When the (100) tetragonal In3NSb2 surface (I-4m2, #119) (t_film = 4.2 Å) is calculated with HISS+SOC (remark: doubtful: it includes the strain energy of another functional's geometry), the surface energy is 0.34 J/m2.

We ran r2SCAN on the (110) tetragonal Au2Yb surface (I4/mmm, #139) (t_film = 10.3 Å) and found that its surface energy is 0.81 J/m2.

When the (10-10) surface of Zr3Mn3Ge2Si (P-62m) (17.0 Å film) is calculated with HSE06 (remark: doubtful: it includes the strain energy of another functional's geometry), the surface energy is 2.28 J/m2.

When the (100) tetragonal Al8Rh surface (I4/mmm, #139) (t_film = 16.8 Å) is calculated with r2SCAN+SOC, the surface energy is 1.08 J/m2.